Calculated properties

optB88-vdW gives barium nickel oxide (Ba₂NiO₄) in Fd3̄m, cubic a magnetic moment of 0.57 μB/atom. MS-B86bl predicts that FeCo₇ intermetallic in Fm3̄m, cubic has a magnetic moment of 1.87 μB/atom. optPBE-vdW predicts that U₂Pt₂Sn intermetallic in P4/mbm, tetragonal ([100]–[001] shear strain: +4.5%) has a magnetic moment of 0.76 μB/atom. r2SCAN gives Co₇Ir intermetallic in P4/mmm, tetragonal a magnetic moment of 1.75 μB/atom. PBEsol predicts that yttrium manganese boride (YMn₂B₆) in Immm, orthorhombic has a magnetic moment of 0.13 μB/atom. LDA predicts that molybdenum iridium oxide (Mo₂IrO₆) in P3̄m1, trigonal (at a pressure of 7.5 GPa) (remark: not the ground state) has a magnetic moment of 0.39 μB/atom. LDA predicts that sodium iron ruthenium oxide (Na₂FeRuO₆) in R3̄, rhombohedral has a magnetic moment of 0.24 μB/atom. rev-vdW-DF2 gives Nb₂VSe₄Te₂ in P3m1, trigonal a magnetic moment of 0.11 μB/atom. PBEsol+U predicts that thallium manganese lead fluoride (Tl₄MnPbF₁₂) in R3̄m, rhombohedral (at a pressure of 6 GPa) has a magnetic moment of 0.17 μB/atom. LDA predicts that Fe₇Ni intermetallic in Pmmm, orthorhombic (-0.75% (001) biaxial strain) has a magnetic moment of 2.18 μB/atom. HISS gives chromium platinum fluoride (CrPtF₆) in P1̄, triclinic a magnetic moment of 0.25 μB/atom. HSE06 gives Eu₃HgSTe₃ in R3m, rhombohedral a magnetic moment of 2.62 μB/atom. PBEsol gives neptunium bromide (NpBr₃) in P6₃/m, hexagonal (+0.8% (0001) biaxial strain) a magnetic moment of 1.00 μB/atom. LDA gives NpCuSe2 in P21/c a magnetic moment of 1.00 μB/atom. PBEsol predicts that francium chromium sulfide (FrCrS₂) in R3̄m, rhombohedral has a magnetic moment of 0.75 μB/atom. LDA gives MgTiFe₄ intermetallic in F4̄3m, cubic ([111] axis strained uniaxially by +0.5%) a magnetic moment of 0.79 μB/atom. PBEsol predicts that silver thallium manganese telluride (AgTlMnTe₂) in F222, orthorhombic (at a pressure of 2 GPa) has a magnetic moment of 0.00 μB/atom. HSE06 gives potassium lanthanum iron chloride (KLaFeCl₆) in P312, trigonal a magnetic moment of 0.44 μB/atom. HSE06+D3(BJ) gives VMo3S7Se in P3m1 (on the lattice of NbMo3S7Se) a magnetic moment of 0.08 μB/atom. PBEsol predicts that BaCeCo2O6 in P4/mmm (at 6 GPa) has a magnetic moment of 0.20 μB/atom. HSE06 gives potassium rhodium fluoride (KRhF₆) in R3̄, rhombohedral (+1% (101̄0) biaxial strain) a magnetic moment of 0.25 μB/atom. HSE06 gives CrCdO₆I in P3̄1c, trigonal a magnetic moment of 0.33 μB/atom. PBEsol predicts that zirconium titanium chromium nitride (Zr₂TiCrN₄) in Imma, orthorhombic has a magnetic moment of 0.17 μB/atom. PBEsol gives iron ruthenium copper oxide (FeRuCu₂O₈) in I4̄, tetragonal a magnetic moment of 0.08 μB/atom.